DFT results

When an H atom (neighbours In at 1.78 Å (which has 4 O), In at 2.14 Å (5 O); nearest O at 2.61 and 2.83 Å) at an O vacancy holding two H (charge 0; as two H on metals; the missing O was bonded to 2 In and 2 Zn; nearest metals In at 1.9 Å, In at 2.2 Å, Zn at 2.3 Å, Zn at 2.3 Å and Ga at 3.4 Å) in reduced-density amorphous InGaZnO4 (ρ = 5.24 g cm⁻³) is calculated with HSE06 on r2SCAN geometries (remark: such values missed their lab check, which had only other elements; a learned potential made the glass), the ²H quadrupole coupling constant C_Q is 0.053 MHz and the quadrupolar asymmetry is 0.35.